Mo [Im-3m], B migration by the interstitial mechanism, under 1 bar each of B2H6 and H2, as if the solution stayed dilute and no compound formed; RPBE + harmonic transition-state theory on rescaled r²SCAN geometries and vibrations (remark: the same calculation in r2SCAN missed its lab check on diffusivities); log10 of the permeability in atoms/(m s) (100 °C) -8.6; log10 of the permeability in atoms/(m s) (400 °C) 7.6
Si(100)-(2×1) with one H on each dimer atom and adsorbed C$_2$H$_2$, coverage 0.85 per nm², reacted: 2 of its C on 1 Si, inserted into a surface bond, and in the surface 1 Si-Si bond opened; r²SCAN+rVV10 (remark: not checked against measurements; other products may be lower); reactive adsorption energy from the gas (negative if exothermic) -2.16 eV
bare copper(111), reaction benzotriazole → C6H4N3* + H* (by C-H scission), 0.88 nm² supercell, gas pressure 10 Pa; transition-state theory on rev-vdW-DF2//r²SCAN+rVV10 (remark: this method missed its lab check on sticking probabilities; assumes that the H is carried off; with estimated vibrations); log10 of the net rate per site in s⁻¹, ignoring competing reactions (150 °C) -3.4; log10 of the net rate per site in s⁻¹, ignoring competing reactions (250 °C) -2.8; log10 of the net rate per site in s⁻¹, ignoring competing reactions (350 °C) -2.4; log10 of the net rate per site in s⁻¹, ignoring competing reactions (450 °C) -2.0
CH$_3$C(O)CHC(C)O on Si-terminated CoSi$_2$(111); rev-vdW-DF2 (remark: the surface itself rearranges); net Bader charge on the adsorbate -2.50 e; work function change on adsorption (one adsorbate per 1.12 nm²) -0.93 eV; highest harmonic wavenumber of the adsorbate 3108 cm-1
Nb$_4$N$_3$ [I4/mmm], Ru substitutional on N, lowest-energy inequivalent site; RPBE on r²SCAN geometries (remark: not checked against measurements); solution energy (against bulk Ru and N2) 6.44 eV
reaction SiCl$_2$(OH)(g) + e⁻ → SiCl$_2$⁺(g) + OH(g) + 2e⁻; B2GP-PLYP-D3(BJ)//ωB97X-D3(BJ) (remark: not checked against measurements); thermochemical threshold energy at 0 K 13.08 eV
hydroxylated α-cristobalite SiO$_2$(101) (single silanols, 4.9 OH/nm²), Hf atom (in C7H12HfNS; bonded to N, 5 C and S, and to O of the surface) of the adsorbed product of the step O-Hf(C5H5)(NMe2)2* + H2S → O-Hf(C5H5)(NMe2)(SH)* + HNMe2 (earlier: HfCp(NMe2)3 binds at O-H and loses NMe2 as HNMe2), surface coverage 0.61 nm⁻²; r²SCAN ΔSCF on r²SCAN+rVV10 geometries (remark: its lab check passed, but had no case like this; its calibration, in a metal, may not carry over; the product may have lower forms; less sure for a transition metal in a compound); core-level Hf 4f7/2 binding energy (from the vacuum level of the adsorbate-free surface, calibrated to one measured line) 21.68 eV
α-gallium mononitride, P substitutional on Ga; r2SCAN; Bader charge of the P atom (defect charge +2) 3.45 e
a-InGaZnO$_4$ functionalized with OH at 6.9 groups/nm², Si atom (bonded to 3 C, and to O of the surface) of intact adsorbed SiMe3Cl, surface coverage 0.86 nm⁻²; r²SCAN ΔSCF on r²SCAN+rVV10 geometries (remark: not checked against measurements; one small patch, and a learned potential made the glass; the surface is metastable, as it has a lower form; partly dissociated, with a bond stretched by over 18%; at best metastable, as a reacted form is lower); core-level Si 2p3/2 binding-energy shift (relative to Si bonded to 3 C and Cl in gaseous SiMe3Cl) -1.13 eV; initial-state part of the Si 2p3/2 shift (relative to Si bonded to 3 C and Cl in gaseous SiMe3Cl) -0.05 eV; final-state (screening) part of the Si 2p3/2 shift (relative to Si bonded to 3 C and Cl in gaseous SiMe3Cl) -1.08 eV
bare ruthenium(0001), reaction [C2H3O2]* + TiCl4 → Cl* + [C2H3O2]TiCl3* at a full inhibitor layer of acetic acid (bound by AcOH → C2H3O2* + ½ H2; 7.6 per nm²), less one molecule per cell,, 1.57 nm² supercell; rev-vdW-DF2//r²SCAN+rVV10 (remark: not checked against measurements; from a constrained structure, not a true saddle); transition-state energy (relative to the separated reactants) -0.09 eV; activation barrier (from the adsorbed state) 0.50 eV
unsupported 12-cation-layer HfO$_2$ (110) slab cleaved from the cubic Fm-3m phase, clean surface, symmetry-constrained; r²SCAN+rVV10 (remark: the same calculation in HSE06 missed its lab check; keeps its phase only while its symmetry is held; the k-mesh can miss a band edge); ionisation energy (from the bulk band edge, mean of both faces) 5.57 eV
outward hopping of atomic C at the Rh(111) facet, from the preferred subsurface site in the top 2.15 Å to the preferred adsorption site, at 1.8 C atoms per nm²; rev-vdW-DF2 + harmonic transition-state theory; log10 of the rate constant in s⁻¹ (200 °C) 3.8; log10 of the rate constant in s⁻¹ (300 °C) 5.4; log10 of the rate constant in s⁻¹ (400 °C) 6.5
amorphous Si3N4 with 4.3 NH2 and 4.3 NH per nm², reaction HfI4 → HfI3* + I*, 1.16 nm² cell, gas at 10 Pa; transition-state theory on ωB97M-V//r²SCAN+rVV10 (remark: r2SCAN+rVV10 missed its lab check on sticking probabilities; includes a surface proton's move; its edge-sharing tetrahedra may be unusually reactive; one patch of a glass that a learned potential made; the saddle may be that of another motion; the slab has a lower form; with estimated vibrations); log10 of the rate constant of the reaction from the adsorbed state in s⁻¹ (250 °C) -6.0
in-plane diffusion of the Rh self-interstitial at the Σ5 (310)[001] symmetric tilt GB of CsCl-type RhAl; RPBE (remark: not checked against measurements); migration barrier (along [001]) 1.82 eV
ZrO$_2$ (polar orthorhombic Pca2₁) doped with Lu on 6.25% of the cation sublattice and charge-balanced by vacancies on 1.56% of O sites, 0 GPa, one Zr$_{30}$Lu$_2$O$_{63}$ quasirandom supercell, spatially uniform +P to −P switching, tetragonal pathway; r²SCAN+rVV10; mean travel of the anions relative to the cations 0.536 Å; effective charge of an anion over its travel -1.97 e
one Ta atom on free-standing monolayer h-BN with a four-atom hole (one N and its three neighbours) whose 6 rim atoms are replaced by O; r²SCAN+rVV10 (remark: this method missed its lab check); binding energy (at its deepest site, against the free atom, positive if bound) 1.20 eV; energy relative to the free atom (at the transition state for passing through) -0.48 eV; energy relative to bulk Ta (at its deepest site) 7.11 eV; energy relative to bulk Ta (at the transition state for passing through) 7.83 eV; energy relative to an adatom on the pristine sheet (at its deepest site) -0.39 eV; energy relative to an adatom on the pristine sheet (at the transition state for passing through) 0.33 eV
surface reaction W(CH$_3$)Cl$_4$(ads) + H(ads) → WCl$_4$(ads) + CH$_4$(ads) on W(110); harmonic transition-state theory on rev-vdW-DF2 (remark: this method missed its lab check on barriers; the path may rise further; only an estimate, as no saddle converged); log10 of the forward rate constant in s⁻¹ (200 °C, per site at unit coverages) -1.7; log10 of the forward rate constant in s⁻¹ (300 °C, per site at unit coverages) 1.0; log10 of the forward rate constant in s⁻¹ (400 °C, per site at unit coverages) 2.8; log10 of the backward rate constant in s⁻¹ (300 °C, per site at unit coverages) 0.5
zinc-blende InAs [F-43m], Sn on As's site, charge -1, no free-carrier scattering, 1e20 defects/cm³; PBEsol (partly with r²SCAN force constants) + T-matrix and Boltzmann transport (remark: the same calculation in r2SCAN missed its lab check on dopants that give free carriers; the defect's scattering is probably a little low; the host's gap nearly or wholly closes in this functional); reduction of the lattice thermal conductivity at 300 K 30 %; added thermal resistivity at 300 K 21 m K/kW
vacuum-separated ZrO$_2$ (111) slab containing 5 cation planes and constructed from the non-centrosymmetric orthorhombic structure (space group Pca2_1), polarization axis c, -1.5% applied biaxial strain, adsorbate-free; r²SCAN+rVV10 (remark: not checked against measurements); mean bond length of O bound to 2 cations (at the polarization's negative face) 2.00 Å; mean Bader charge of O bound to 2 cations (at the polarization's negative face) -1.26 e; mean bond length of O bound to 3 cations (at the polarization's negative face) 2.14 Å; mean Bader charge of O bound to 3 cations (at the polarization's negative face) -1.34 e; mean bond length of O bound to 4 cations (at the polarization's negative face) 2.20 Å; mean Bader charge of O bound to 4 cations (at the polarization's negative face) -1.34 e
free-standing (01-11) film of 6 cation layers cut from hexagonal (P-3m1) La2O3, 2×1 slab supercell, top and bottom each binding 3 H$_2$O per 55 Å² cell, (hkl) in the 3.9 × 3.9 × 6.1 Å setting; r²SCAN+rVV10 (remark: not checked against measurements); spacing between cation layers 1 and 2 (counted from the surface, mean of both faces) 3.012 Å; spacing between cation layers 2 and 3 (counted from the surface, mean of both faces) 3.019 Å; spacing between cation layers 3 and 4 (counted from the surface, mean of both faces) 2.952 Å
gaseous Ga(acac)⁺, doublet, cation of: (acetylacetonato)gallium; ωB97X-D3(BJ); zero-point energy 3.093 eV
the gas-phase silylation YCl3 + SiH4 → Y(SiH3)Cl2 + HCl; PW6B95-D3(BJ)//ωB97X-D3(BJ) (remark: not checked against measurements; the saddle lies below the separated products); activation enthalpy at 298 K (from separated reactants, singlet path) 157.4 kJ/mol
Sn in place of one Si atom 4.4 Å below the Co/Si-terminated CoSi(100) surface; rev-vdW-DF2; height of Sn above the clean surface's top atoms -4.34 Å; displacement of Sn from the lattice site 0.05 Å; distance from Sn to the nearest Co 2.45 Å; distance from Sn to the nearest Si 2.79 Å; Bader charge of Sn 0.51 e; largest displacement of a host atom 0.18 Å
the gas-phase reaction GaMe2(NEtMe) → GaMe(NEtMe) + Me; a collision-limit estimate on PBE0-D3(BJ) (remark: not checked against measurements); log10 of an upper bound on the high-pressure rate constant in s⁻¹ (200 °C) -16.4; log10 of an upper bound on the high-pressure rate constant in s⁻¹ (300 °C) -10.4; log10 of an upper bound on the high-pressure rate constant in s⁻¹ (400 °C) -6.2
the gas-phase reaction NiCp2 + H2 → NiCpH + CpH; transition-state theory on ωB97M-V//PBE0-D3(BJ) (remark: not checked against measurements; oxidative addition wasn't searched); log10 of the rate per molecule in s⁻¹ under 100 Pa of the co-reactant (200 °C) -12.9; log10 of the rate per molecule in s⁻¹ under 100 Pa of the co-reactant (300 °C) -9.7; log10 of the rate per molecule in s⁻¹ under 100 Pa of the co-reactant (400 °C) -7.6
gaseous GeF4, name: germanium tetrafluoride; binary-encounter-Bethe (BEB) theory on Hartree-Fock orbitals with an ωB97M-V threshold (remark: not checked against measurements; its ionization threshold is unsure); total electron-impact ionization cross section at 500 eV 3.85 Å²; total electron-impact ionization cross section at 1000 eV 2.47 Å²